Computed values

rSCAN run on WS2, sheet finished: ionization potential (IP) = 5.96 eV